1. Y3Mn5O12 [Pm]: DFT-r2SCAN formation enthalpy -2.78 eV atom⁻¹